Calculated properties

the second intermediate in the aqueous cleavage of the Zr-N bond of ZrF3-NH2 (a cluster model of the oxidised surface of a nitride of Zr) by HF2⁻, 3 further explicit waters, etchant at 1 mol/L, a path on which the metal first binds the new group; at this point: with the bond whole and a new group other than water on the metal by B3LYP-D4/C-PCM -> internuclear distance of the scissile Zr–N bond to the leaving group 2.376 Å